Simulation summary

1. pristine (010) facet of β-phase Ga2O3, surface Ga atom (bonded to 4 O, and to N of the adsorbate; 0.2 Å below the adsorbate-free surface's top heavy atom) beside reacted SiMe2(NMe2)2 (split into C4H12NSi (on Ga and O) and C2H6N (on Ga)), coverage 0.73 per nm²: r²SCAN+rVV10 (remark: the surface is metastable, as it has a lower form; other products may be lower) min. Ga-O bond distance 1.80 Å, maximum Ga–O bond length 2.03 Å, distance from surface Ga to the bonded N atom of the adsorbate 2.14 Å